formula, symmetry, theory, remark, energy of mixing from MoB2 and WB2 in the P6/mmm structure [meV/atom]
MoW2B6, "R-3m, no. 166", WC, doubtful: it includes the strain energy of another functional's geometry, -7.359